DFT results

Q: What does r2SCAN with half a core hole give for an O atom (neighbours In at 2.14 Å (which has 6 O), In at 2.16 Å (6 O), In at 2.17 Å (5 O), In at 2.21 Å (5 O); 3.04 Å from the defect) at an O vacancy (charge 0; the missing O was bonded to 3 In; nearest metals In at 2.3 Å, In at 2.3 Å, In at 2.4 Å, In at 2.8 Å and In at 3.2 Å) in amorphous In-Zn-O with In:Zn = 5:1 (remark: such values missed their lab check; a learned potential made the glass)?
A: The O K-edge absorption onset shift relative to the same atom without the defect is -0.47 eV and the shift of the intensity-weighted mean energy of the O K-edge absorption vs. the same atom with the defect absent is -0.19 eV.

Task: estimate the r2SCAN with half a core hole result for an O atom (of a hydroxyl; neighbours Ga at 2.08 Å (which has 6 O), In at 2.14 Å (5 O), Ga at 2.16 Å (5 O); H at 0.992 Å; 0.99 Å from the defect) at interstitial H (charge +1; as a hydroxyl; nearest metals In at 2.6 Å, Ga at 2.6 Å, Ga at 2.7 Å, In at 2.9 Å and In at 2.9 Å) in amorphous In-Ga-O with In:Ga = 3:1 (remark: such values missed their lab check; a learned potential made the glass).
Answer: O K-edge absorption onset shift relative to the same atom without the defect 2.05 eV and shift of the intensity-weighted mean energy of the O K-edge absorption vs. the same atom with the defect absent 1.17 eV

Q: What does LAK with a full core hole on r2SCAN geometries give for an O atom (neighbours Ga at 1.84 Å (which has 4 O), Ga at 1.91 Å (4 O), Ga at 2.01 Å (3 O); 2.95 Å from the defect) at an O vacancy (charge 0; the missing O was bonded to 3 Ga; nearest metals Ga at 1.4 Å, Ga at 1.5 Å, Ga at 2.3 Å, Ga at 3.3 Å and Ga at 3.3 Å) in amorphous Ga2O3 (remark: such values missed their lab check; a learned potential made the glass)?
A: The O K-edge absorption onset shift relative to the same atom without the defect is 0.64 eV and the shift of the intensity-weighted mean energy of the O K-edge absorption vs. the same atom with the defect absent is 0.19 eV.

Q: What does r2SCAN with a full core hole give for an O atom (neighbours Ga at 1.95 Å (which has 4 O), Ga at 1.99 Å (4 O), Zn at 2.11 Å (5 O), In at 2.33 Å (5 O); 1.64 Å from the defect) at an O vacancy (charge +2; the missing O was bonded to 2 In, 1 Ga and 1 Zn; nearest metals Ga at 1.6 Å, Zn at 1.9 Å, In at 2.5 Å, In at 2.7 Å and In at 3.3 Å) in amorphous In-Ga-Zn-O (In:Ga:Zn = 2:1:2) (remark: such values missed their lab check; a learned potential made the glass; includes a lasting rearrangement of the glass)?
A: The O K-edge absorption onset shift relative to the same atom without the defect is -0.98 eV and the shift of the intensity-weighted mean energy of the O K-edge absorption vs. the same atom with the defect absent is 0.01 eV.

Task: estimate the r2SCAN with a full core hole result for an O atom (neighbours Zn at 1.93 Å (which has 4 O), Zn at 1.97 Å (4 O), Zn at 1.98 Å (4 O), In at 2.40 Å (5 O); 3.06 Å from the defect) at an O vacancy (charge 0; the missing O was bonded to 3 In and 1 Zn; nearest metals Zn at 1.7 Å, In at 2.0 Å, In at 2.2 Å, In at 2.8 Å and Zn at 3.0 Å) in amorphous In-Ga-Zn-O (In:Ga:Zn = 5:1:3) (remark: such values missed their lab check; a learned potential made the glass; it may ionize in a larger cell).
Answer: O K-edge absorption onset shift relative to the same atom without the defect -0.28 eV and shift of the intensity-weighted mean energy of the O K-edge absorption vs. the same atom with the defect absent -0.03 eV

Q: What does LAK with a full core hole on r2SCAN geometries give for an O atom (neighbours Ga at 1.88 Å (which has 4 O), Zn at 1.93 Å (4 O), Zn at 2.08 Å (4 O), Zn at 2.11 Å (4 O); 2.5 Å from the defect) at an O vacancy (charge +2; the missing O was bonded to 1 In, 1 Ga and 2 Zn; nearest metals Zn at 2.1 Å, In at 2.2 Å, Zn at 2.3 Å, Ga at 2.6 Å and Ga at 3.6 Å) in amorphous InGaZnO4 (cooled at 3 K/ps) (remark: such values missed their lab check; a learned potential made the glass; includes a lasting rearrangement of the glass)?
A: The O K-edge absorption onset shift relative to the same atom without the defect is -0.17 eV and the shift of the intensity-weighted mean energy of the O K-edge absorption vs. the same atom with the defect absent is -0.06 eV.

Task: estimate the r2SCAN with half a core hole result for an O atom (neighbours Ga at 1.86 Å (which has 4 O), Ga at 1.92 Å (4 O), Ga at 1.95 Å (3 O); 2.98 Å from the defect) at an O vacancy (charge 0; the missing O was bonded to 2 Ga and 1 Zn; nearest metals Ga at 1.6 Å, Ga at 1.7 Å, Zn at 1.8 Å, Ga at 3.7 Å and Zn at 3.9 Å) in amorphous In-Ga-Zn oxide (In:Ga:Zn = 1:3:2) (remark: such values missed their lab check; a learned potential made the glass).
Answer: O K-edge absorption onset shift relative to the same atom without the defect -0.80 eV and shift of the intensity-weighted mean energy of the O K-edge absorption vs. the same atom with the defect absent -0.08 eV

Task: estimate the r2SCAN with a full core hole result for an O atom (of a hydroxyl; neighbours Ga at 1.87 Å (which has 4 O), Ga at 2.20 Å (5 O), Ga at 2.31 Å (5 O); H at 1.008 Å; 1.01 Å from the defect) at interstitial H (charge +1; as a hydroxyl; nearest metals Ga at 2.2 Å, Ga at 2.4 Å, Ga at 2.7 Å, Ga at 2.7 Å and Ga at 2.8 Å) in amorphous In-Ga-O with In:Ga = 1:2 (remark: such values missed their lab check; a learned potential made the glass; includes a lasting rearrangement of the glass).
Answer: O K-edge absorption onset shift relative to the same atom without the defect 1.24 eV and shift of the intensity-weighted mean energy of the O K-edge absorption vs. the same atom with the defect absent 0.82 eV

Task: estimate the r2SCAN with a full core hole result for an O atom (neighbours Ga at 1.85 Å (which has 4 O), Ga at 1.88 Å (4 O), Ga at 1.89 Å (5 O); 3.83 Å from the defect) at an O vacancy (charge +2; the missing O was bonded to 1 In and 2 Ga; nearest metals Ga at 2.1 Å, In at 2.1 Å, Ga at 2.6 Å, Ga at 3.0 Å and In at 3.5 Å) in amorphous In-Ga-Zn-O (In:Ga:Zn = 1:4:1) (remark: such values missed their lab check; a learned potential made the glass).
Answer: O K-edge absorption onset shift relative to the same atom without the defect 0.36 eV and shift of the intensity-weighted mean energy of the O K-edge absorption vs. the same atom with the defect absent -0.27 eV

Q: What does r2SCAN with half a core hole give for an O atom (neighbours Zn at 2.05 Å (which has 4 O), In at 2.15 Å (6 O), In at 2.17 Å (6 O), In at 2.20 Å (3 O); 3.39 Å from the defect) at an O vacancy (charge 0; the missing O was bonded to 1 In and 2 Ga; nearest metals In at 1.5 Å, Ga at 1.7 Å, Ga at 2.8 Å, Zn at 3.2 Å and Zn at 3.3 Å) in amorphous In-Ga-Zn-O (In:Ga:Zn = 2:1:1) (remark: such values missed their lab check; a learned potential made the glass)?
A: The O K-edge absorption onset shift relative to the same atom without the defect is -0.06 eV and the shift of the intensity-weighted mean energy of the O K-edge absorption vs. the same atom with the defect absent is -0.28 eV.

Task: estimate the r2SCAN with a full core hole result for an O atom (neighbours Ga at 1.79 Å (which has 4 O), Ga at 1.82 Å (4 O); 3.7 Å from the defect) at an O vacancy (charge +2; the missing O was bonded to 4 Ga; nearest metals Ga at 2.2 Å, Ga at 2.2 Å, Ga at 2.5 Å, Ga at 2.7 Å and Ga at 3.5 Å) in amorphous In-Ga-O with In:Ga = 1:5 (remark: such values missed their lab check; a learned potential made the glass).
Answer: O K-edge absorption onset shift relative to the same atom without the defect -1.29 eV and shift of the intensity-weighted mean energy of the O K-edge absorption vs. the same atom with the defect absent -0.64 eV

Q: What does r2SCAN with half a core hole give for an O atom (neighbours Zn at 2.10 Å (which has 5 O), In at 2.20 Å (5 O), In at 2.27 Å (5 O), In at 2.33 Å (6 O); 2.66 Å from the defect) at an O vacancy (charge +2; the missing O was bonded to 2 In and 2 Zn; nearest metals Zn at 2.5 Å, Zn at 2.5 Å, In at 2.5 Å, In at 3.0 Å and Zn at 3.1 Å) in amorphous In-Ga-Zn-O (In:Ga:Zn = 2:1:3) (remark: such values missed their lab check; a learned potential made the glass)?
A: The O K-edge absorption onset shift relative to the same atom without the defect is -0.63 eV and the shift of the intensity-weighted mean energy of the O K-edge absorption vs. the same atom with the defect absent is -0.64 eV.

Q: What does r2SCAN with half a core hole give for an O atom (of a hydroxyl; neighbours In at 2.25 Å (which has 6 O), In at 2.29 Å (6 O), In at 2.30 Å (6 O); H at 0.983 Å; 0.98 Å from the defect) at interstitial H (charge +1; as a hydroxyl; nearest metals Zn at 2.4 Å, In at 2.5 Å, In at 2.6 Å, In at 2.7 Å and Zn at 2.8 Å) in amorphous In-Zn-O with In:Zn = 2:1 (remark: such values missed their lab check; a learned potential made the glass)?
A: The O K-edge absorption onset shift relative to the same atom without the defect is 2.29 eV and the shift of the intensity-weighted mean energy of the O K-edge absorption vs. the same atom with the defect absent is 1.33 eV.

Task: estimate the r2SCAN with half a core hole result for an O atom (neighbours In at 2.05 Å (which has 4 O), In at 2.06 Å (5 O), In at 2.15 Å (6 O); 3.3 Å from the defect) at an O vacancy (charge +2; the missing O was bonded to 4 In; nearest metals In at 2.3 Å, In at 2.5 Å, In at 2.7 Å, In at 2.8 Å and Zn at 3.1 Å) in amorphous In-Zn-O with In:Zn = 1:1 (remark: such values missed their lab check; a learned potential made the glass; includes a lasting rearrangement of the glass).
Answer: O K-edge absorption onset shift relative to the same atom without the defect -0.31 eV and shift of the intensity-weighted mean energy of the O K-edge absorption vs. the same atom with the defect absent 0.22 eV

Q: What does r2SCAN with half a core hole give for an O atom (of a hydroxyl; neighbours Ga at 1.86 Å (which has 4 O), Ga at 1.90 Å (5 O); H at 0.983 Å; 0.98 Å from the defect) at interstitial H (charge +1; as a hydroxyl; nearest metals Ga at 2.4 Å, Ga at 2.6 Å, Ga at 2.6 Å, Ga at 2.8 Å and Ga at 3.4 Å) in amorphous Ga-Zn-O with Ga:Zn = 5:1 (remark: such values missed their lab check; a learned potential made the glass; includes a lasting rearrangement of the glass)?
A: The O K-edge absorption onset shift relative to the same atom without the defect is 1.49 eV and the shift of the intensity-weighted mean energy of the O K-edge absorption vs. the same atom with the defect absent is 1.32 eV.

Task: estimate the LAK with a full core hole on r2SCAN geometries result for an O atom (neighbours Zn at 1.80 Å (which has 3 O), Ga at 1.91 Å (4 O), Zn at 2.08 Å (4 O); 2.21 Å from the defect) at an O vacancy (charge +2; the missing O was bonded to 1 Ga and 3 Zn; nearest metals Ga at 2.0 Å, Zn at 2.1 Å, Zn at 2.6 Å, Zn at 2.7 Å and Ga at 3.2 Å) in amorphous Ga-Zn-O with Ga:Zn = 1:5 (remark: such values missed their lab check; a learned potential made the glass).
Answer: O K-edge absorption onset shift relative to the same atom without the defect -0.26 eV and shift of the intensity-weighted mean energy of the O K-edge absorption vs. the same atom with the defect absent 0.20 eV

Task: estimate the r2SCAN with half a core hole result for an O atom (neighbours In at 2.06 Å (which has 6 O), In at 2.08 Å (5 O), In at 2.14 Å (6 O); 3.62 Å from the defect) at an O vacancy (charge 0; the missing O was bonded to 4 Zn; nearest metals Zn at 1.5 Å, Zn at 1.6 Å, Zn at 1.7 Å, Zn at 2.9 Å and Zn at 3.2 Å) in amorphous In-Ga-Zn-O (In:Ga:Zn = 5:1:6) (remark: such values missed their lab check; a learned potential made the glass).
Answer: O K-edge absorption onset shift relative to the same atom without the defect -0.49 eV and shift of the intensity-weighted mean energy of the O K-edge absorption vs. the same atom with the defect absent 0.10 eV

Task: estimate the r2SCAN with a full core hole result for an O atom (of a hydroxyl; neighbours Ga at 1.87 Å (which has 4 O), Zn at 2.00 Å (4 O); H at 0.966 Å; 0.97 Å from the defect) at interstitial H (charge +1; as a hydroxyl; nearest metals Ga at 2.4 Å, Zn at 2.6 Å, Ga at 3.2 Å, Zn at 3.4 Å and Zn at 3.6 Å) in amorphous Ga-Zn-O with Ga:Zn = 1:1 (remark: such values missed their lab check; a learned potential made the glass; includes a lasting rearrangement of the glass).
Answer: O K-edge absorption onset shift relative to the same atom without the defect 1.68 eV and shift of the intensity-weighted mean energy of the O K-edge absorption vs. the same atom with the defect absent 0.90 eV

Q: What does LAK with a full core hole on r2SCAN geometries give for an O atom (neighbours Zn at 1.99 Å (which has 4 O), Zn at 2.01 Å (4 O), Zn at 2.01 Å (4 O), In at 2.08 Å (4 O); 2.63 Å from the defect) at an O vacancy (charge 0; the missing O was bonded to 2 In and 1 Zn; nearest metals In at 1.6 Å, Zn at 1.6 Å, In at 2.1 Å, Zn at 2.9 Å and Zn at 3.2 Å) in amorphous In-Zn-O with In:Zn = 1:2 (remark: such values missed their lab check; a learned potential made the glass)?
A: The O K-edge absorption onset shift relative to the same atom without the defect is -0.75 eV and the shift of the intensity-weighted mean energy of the O K-edge absorption vs. the same atom with the defect absent is -0.18 eV.

Q: What does r2SCAN with a full core hole give for an O atom (neighbours Ga at 1.89 Å (which has 4 O), Zn at 2.00 Å (4 O), Zn at 2.04 Å (3 O), Zn at 2.11 Å (5 O); 2.8 Å from the defect) at an O vacancy (charge +2; the missing O was bonded to 1 Ga and 3 Zn; nearest metals Zn at 2.1 Å, Zn at 2.3 Å, Zn at 2.5 Å, Ga at 3.1 Å and Zn at 3.3 Å) in amorphous Ga-Zn-O with Ga:Zn = 1:2 (remark: such values missed their lab check; a learned potential made the glass; includes a lasting rearrangement of the glass)?
A: The O K-edge absorption onset shift relative to the same atom without the defect is 0.10 eV and the shift of the intensity-weighted mean energy of the O K-edge absorption vs. the same atom with the defect absent is 0.34 eV.

Q: What does LAK with a full core hole on r2SCAN geometries give for an O atom (neighbours Zn at 1.95 Å (which has 4 O), In at 2.12 Å (4 O), In at 2.15 Å (4 O), Zn at 2.26 Å (4 O); 2.56 Å from the defect) at an O vacancy (charge 0; the missing O was bonded to 1 In, 1 Ga and 2 Zn; nearest metals Ga at 1.6 Å, Zn at 1.7 Å, In at 2.1 Å, Zn at 2.6 Å and Ga at 3.3 Å) in amorphous In-Ga-Zn-O (In:Ga:Zn = 1:1:4) (remark: such values missed their lab check; a learned potential made the glass)?
A: The O K-edge absorption onset shift relative to the same atom without the defect is -0.38 eV and the shift of the intensity-weighted mean energy of the O K-edge absorption vs. the same atom with the defect absent is -0.12 eV.

Q: What does r2SCAN with half a core hole give for an O atom (neighbours Ga at 1.94 Å (which has 6 O), Ga at 1.97 Å (5 O), In at 2.06 Å (5 O); 2.81 Å from the defect) at an O vacancy (charge 0; the missing O was bonded to 2 In and 1 Ga; nearest metals In at 2.2 Å, In at 2.3 Å, Ga at 2.9 Å, In at 3.0 Å and Zn at 3.4 Å) in amorphous In-Ga-Zn-O (In:Ga:Zn = 2:3:1) (remark: such values missed their lab check; a learned potential made the glass; it may ionize in a larger cell)?
A: The O K-edge absorption onset shift relative to the same atom without the defect is -1.14 eV and the shift of the intensity-weighted mean energy of the O K-edge absorption vs. the same atom with the defect absent is -0.33 eV.

Task: estimate the r2SCAN with a full core hole result for an O atom (neighbours Zn at 1.81 Å (which has 3 O), Zn at 1.88 Å (4 O), Zn at 2.06 Å (4 O), Zn at 2.07 Å (4 O); 2.76 Å from the defect) at an O vacancy (charge +2; the missing O was bonded to 1 In and 3 Zn; nearest metals Zn at 2.4 Å, In at 2.4 Å, Zn at 2.5 Å, Zn at 2.7 Å and Zn at 2.9 Å) in amorphous In-Zn-O with In:Zn = 1:3 (remark: such values missed their lab check; a learned potential made the glass).
Answer: O K-edge absorption onset shift relative to the same atom without the defect -0.79 eV and shift of the intensity-weighted mean energy of the O K-edge absorption vs. the same atom with the defect absent -0.11 eV

Q: What does r2SCAN with half a core hole give for an O atom (of a hydroxyl; neighbours Ga at 1.92 Å (which has 4 O), Ga at 2.17 Å (5 O), In at 2.37 Å (6 O); H at 0.994 Å; 0.99 Å from the defect) at interstitial H (charge +1; as a hydroxyl; nearest metals Ga at 2.2 Å, Ga at 2.5 Å, In at 2.7 Å, In at 2.8 Å and Ga at 2.8 Å) in amorphous In-Ga oxide (In:Ga = 2:1) (remark: such values missed their lab check; a learned potential made the glass)?
A: The O K-edge absorption onset shift relative to the same atom without the defect is 1.76 eV and the shift of the intensity-weighted mean energy of the O K-edge absorption vs. the same atom with the defect absent is 1.09 eV.

Task: estimate the LAK with a full core hole on r2SCAN geometries result for an O atom (neighbours Ga at 1.89 Å (which has 4 O), Zn at 1.95 Å (4 O), Ga at 1.95 Å (5 O); 2.87 Å from the defect) at an O vacancy (charge +2; the missing O was bonded to 1 In, 1 Ga and 2 Zn; nearest metals Zn at 2.6 Å, Zn at 2.9 Å, Ga at 3.1 Å, In at 3.1 Å and In at 3.4 Å) in amorphous In-Ga-Zn-O (In:Ga:Zn = 3:1:2) (remark: such values missed their lab check; a learned potential made the glass; includes a lasting rearrangement of the glass).
Answer: O K-edge absorption onset shift relative to the same atom without the defect -0.35 eV and shift of the intensity-weighted mean energy of the O K-edge absorption vs. the same atom with the defect absent 0.20 eV

Q: What does r2SCAN with a full core hole give for an O atom (neighbours Ga at 1.83 Å (which has 4 O), Zn at 2.00 Å (5 O), In at 2.38 Å (6 O), In at 2.38 Å (5 O); 2.33 Å from the defect) at an O vacancy (charge +2; the missing O was bonded to 1 In, 1 Ga and 2 Zn; nearest metals Ga at 2.3 Å, Zn at 2.3 Å, Zn at 2.5 Å, In at 2.6 Å and Zn at 3.1 Å) in amorphous In-Ga-Zn-O (In:Ga:Zn = 3:2:1) (remark: such values missed their lab check; a learned potential made the glass)?
A: The O K-edge absorption onset shift relative to the same atom without the defect is 0.08 eV and the shift of the intensity-weighted mean energy of the O K-edge absorption vs. the same atom with the defect absent is -0.34 eV.

Task: estimate the r2SCAN with half a core hole result for an O atom (neighbours Ga at 1.89 Å (which has 4 O), Zn at 1.97 Å (4 O), In at 2.13 Å (5 O), In at 2.21 Å (5 O); 2.91 Å from the defect) at an O vacancy (charge +2; the missing O was bonded to 1 In, 1 Ga and 2 Zn; nearest metals Zn at 2.1 Å, In at 2.5 Å, Ga at 2.6 Å, Zn at 2.7 Å and Zn at 3.5 Å) in amorphous In-Ga-Zn-O (In:Ga:Zn = 4:2:3) (remark: such values missed their lab check; a learned potential made the glass; includes a lasting rearrangement of the glass).
Answer: O K-edge absorption onset shift relative to the same atom without the defect 0.90 eV and shift of the intensity-weighted mean energy of the O K-edge absorption vs. the same atom with the defect absent 0.21 eV

Task: estimate the r2SCAN with half a core hole result for an O atom (neighbours Zn at 1.98 Å (which has 4 O), Zn at 2.01 Å (4 O), Zn at 2.02 Å (4 O), Zn at 2.14 Å (4 O), Zn at 2.24 Å (4 O); 2.37 Å from the defect) at an O vacancy (charge +2; the missing O was bonded to 4 Zn; nearest metals Zn at 1.7 Å, Zn at 2.4 Å, Zn at 2.7 Å, Zn at 2.9 Å and In at 3.1 Å) in amorphous In-Zn-O with In:Zn = 1:5 (remark: such values missed their lab check; a learned potential made the glass; includes a lasting rearrangement of the glass).
Answer: O K-edge absorption onset shift relative to the same atom without the defect -0.24 eV and shift of the intensity-weighted mean energy of the O K-edge absorption vs. the same atom with the defect absent -0.81 eV

Q: What does r2SCAN with a full core hole give for an O atom (neighbours Ga at 1.98 Å (which has 5 O), In at 2.03 Å (4 O), In at 2.16 Å (5 O); 2.78 Å from the defect) at an O vacancy (charge +2; the missing O was bonded to 1 In and 2 Ga; nearest metals In at 2.4 Å, Ga at 2.9 Å, In at 3.3 Å, Ga at 3.4 Å and Ga at 3.5 Å) in amorphous In-Ga-O with In:Ga = 1:1 (remark: such values missed their lab check; a learned potential made the glass; includes a lasting rearrangement of the glass)?
A: The O K-edge absorption onset shift relative to the same atom without the defect is -1.07 eV and the shift of the intensity-weighted mean energy of the O K-edge absorption vs. the same atom with the defect absent is -0.17 eV.

Task: estimate the LAK with a full core hole on r2SCAN geometries result for an O atom (neighbours Ga at 1.90 Å (which has 4 O), Zn at 1.97 Å (4 O), Zn at 2.02 Å (4 O), Zn at 2.09 Å (4 O); 1.88 Å from the defect) at an O vacancy (charge +2; the missing O was bonded to 1 Ga and 2 Zn; nearest metals Zn at 1.8 Å, Ga at 2.4 Å, Zn at 2.5 Å, Zn at 2.7 Å and Ga at 2.8 Å) in amorphous In-Ga-Zn oxide (In:Ga:Zn = 1:3:6) (remark: such values missed their lab check; a learned potential made the glass; includes a lasting rearrangement of the glass).
Answer: O K-edge absorption onset shift relative to the same atom without the defect 0.22 eV and shift of the intensity-weighted mean energy of the O K-edge absorption vs. the same atom with the defect absent -0.27 eV

Task: estimate the r2SCAN with half a core hole result for an O atom (of a hydroxyl; neighbours In at 2.16 Å (which has 5 O), In at 2.24 Å (6 O), In at 2.30 Å (6 O); H at 1.020 Å; 1.02 Å from the defect) at interstitial H (charge +1; as a hydroxyl; nearest metals In at 2.3 Å, In at 2.6 Å, In at 2.7 Å, In at 2.7 Å and Ga at 3.0 Å) in amorphous In-Ga-Zn oxide (In:Ga:Zn = 2:2:1) (remark: such values missed their lab check; a learned potential made the glass; includes a lasting rearrangement of the glass).
Answer: O K-edge absorption onset shift relative to the same atom without the defect 2.12 eV and shift of the intensity-weighted mean energy of the O K-edge absorption vs. the same atom with the defect absent 1.77 eV

Task: estimate the r2SCAN with a full core hole result for an O atom (neighbours Ga at 1.75 Å (which has 3 O), Zn at 1.98 Å (4 O), In at 2.25 Å (6 O); 3.41 Å from the defect) at an O vacancy (charge +2; the missing O was bonded to 2 In and 1 Ga; nearest metals Ga at 2.4 Å, In at 2.4 Å, In at 2.4 Å, Zn at 3.0 Å and In at 3.6 Å) in amorphous In-Ga-Zn-O (In:Ga:Zn = 1:2:1) (remark: such values missed their lab check; a learned potential made the glass).
Answer: O K-edge absorption onset shift relative to the same atom without the defect -1.73 eV and shift of the intensity-weighted mean energy of the O K-edge absorption vs. the same atom with the defect absent 0.05 eV